First-principles data

Calculations on the Hg_Ga defect in GaPt3O8 (R-3m, #166) (1 in 4) with r2SCAN+D3(BJ) yield a unit-cell edge length a of 6.210 Å, a unit-cell parameter c of 12.72 Å, a mean dopant–neighbour distance over the 6 closest atoms of 2.164 Å and a per-atom volume change ΔV/V0 of 0.990 %.
With optB88-vdW, we obtain for a (100)-oriented Sn2Pb3S4Se surface (I4mm, #107) (6.2 Å film) (remark: doubtful: the cells may differ in a second way, such as a distortion that only some of them made, so their differences needn't come from the stated change) a CBM depth below vacuum of 3.92 eV.
With r2SCAN, we obtain for the Sb_Ge defect (site 3 of 5) in Ge5Si2C (Pm, #6) (1 in 20) an energy of substitution of 0.31 eV.
Calculations on Pt substituting for Nb in GdNbO4 (C2/c) (1 in 4) with PBEsol yield a unit-cell edge length a of 6.947 Å, a unit cell dimension b of 10.94 Å, a unit-cell parameter c of 5.067 Å, a mean dopant–neighbour distance over the 4 closest atoms of 1.948 Å and a per-atom volume change ΔV/V0 of -0.401 %.
With HSE06, we obtain for the neutral V_Cd defect (site 2 of 5) in ZnCd5STe5 (Pmm2, #25) (24-atom cell) (remark: doubtful) a net spin magnetisation per cell of 0.250 μ_B and a largest on-site spin moment of 0.112 μ_B.
With r2SCAN+D3(BJ)-ATM, we obtain for Zr3Te (P4/mmm, #123) a formation energy from the elements of -0.52 eV per atom.
Calculations on a (11-20)-oriented PtCo2Te6 surface (P-31m, #162) (6.7 Å film) with PBEsol yield a calculated band gap of 0.00 eV.
Calculations on the Pb_Mg defect (site 2 of 3) in Pt6Mg5Ca (Cmmm, #65) (1 in 15) with optPBE-vdW yield a density of states N(E) averaged over approximately EF ± 0.4 eV of 0.254 states/eV per atom.
Calculations on a (100)-oriented Pt2BaAs2 surface (I4/mmm, #139) (8.9 Å film) with r2SCAN+SOC yield a calculated band gap of 0.00 eV.
With r2SCAN+D3(BJ), we obtain for Y3Ge2 (P4/mbm, #127) a formation energy from the elements of -0.94 eV per atom.
With PBEsol, we obtain for the Nb_Mg defect in MgO (12.5% Nb) a net spin magnetisation per cell of 2.984 μ_B and a largest on-site spin moment of 1.588 μ_B.
With HISS+SOC, we obtain for a (100)-oriented ordered In0.2Al0.8Sb surface (I-4, #82) (19.7 Å film) (remark: doubtful: it includes the strain energy of another functional's geometry) a specific surface energy of 1.09 J m-2.
With HSE06, we obtain for AlZn4Au3Y2 (P-4m2, #115) a density of states N(E) averaged over approximately EF ± 0.4 eV of 0.391 states/eV per atom.
Calculations on a slab model of the (101) surface of GaNi2Hf2 (about 12 Å thick (on the ordered crystal's own axes)) with HSEsol yield a calculated band gap of 0.00 eV.
Calculations on a (100)-oriented VTe4 surface (P4/mcc, #124) (6.4 Å film) with PBEsol yield a mean NN distance of 2.768 Å, a geometric slab thickness excluding atomic radii of 4.079 Å and a shortest interatomic distance of 2.732 Å.
Calculations on RuWV4 (Cmmm, #65) with PBEsol yield a V/N of 13.3 Å³ per atom.
Calculations on a (100)-oriented CoLaGe3 surface (I4mm, #107) (4.3 Å film) with PBEsol yield a specific surface energy of 1.24 J m-2.
With PBEsol, we obtain for Sn5GaPt4Y4 (P1, #1) a calculated band gap of 0.00 eV.
Calculations on W2ZrO8 (P-3m1, #164) with r2SCAN+D3(BJ) yield a formation energy from the elements of -2.65 eV per atom.
With SCAN+rVV10, we obtain for a (100)-oriented PdNbTa surface (P4/nmm, #129) (8.2 Å film) a vacuum work function of 3.97 eV.
Calculations on Cu3Au (Pmmm, #47) with PBEsol yield a density of states N(E) averaged over approximately EF ± 0.4 eV of 0.297 states/eV per atom.
With PBEsol, we obtain for the neutral S_i defect in ordered Hg0.375Zn0.625S0.125Se0.875 (Pm, #6) (32-atom cell) a calculated largest energy gap near the Fermi level of 0.302 eV and a calculated electronic gap between occupied and empty levels of 0.302 eV.
Calculations on ordered MgIn0.5Ga0.5 (P4/mmm, #123) with PBEsol yield a density of states N(E) averaged over approximately EF ± 0.4 eV of 0.379 states/eV per atom.
Calculations on Cr2AsPS8 (Cm) with PBEsol+U+SOC yield a magnetic moment per atom of 0.50 μ_B/atom.
With PBEsol, we obtain for P substituting for O (next to 3 Mg and 1 Zn) in MgZnO2 (Pmc21) (1 in 16) an energy of substitution of 6.83 eV.
With PET-OMAD-S+D3(BJ) (machine-learned potential), we obtain for AlGa2As3 (C2, #5) a lowest zone-center optical phonon frequency (negative if imaginary) of 66.71 cm^-1.
With HSE06, we obtain for La2Mg6Ge3 (P-62m, #189) a calculated band gap of 0.00 eV.
Calculations on a free-standing 2D crystal of Ge2Te3 (P-31m, #162) (4 layers) with rVV10 yield a vacuum work function of 5.21 eV.
Calculations on SnZrS3Se (Imm2, #44) with B1WC yield a calculated largest energy gap near the Fermi level of 0.742 eV and a calculated electronic gap between occupied and empty levels of 0.742 eV.
With revTPSS, we obtain for Au substituting for Ti in Ti2ZnN (P63/mmc) (25% Au) a density of states N(E) averaged over approximately EF ± 0.4 eV of 0.366 states/eV per atom.
With PBEsol, we obtain for antiperovskite TlCa3N a density of states N(E) averaged over approximately EF ± 0.4 eV of 0.687 states/eV per atom.
With r2SCAN+rVV10, we obtain for the (110) surface of TiMnPtAl (F-43m) (6.3 Å film) a specific surface energy of 1.91 J m-2.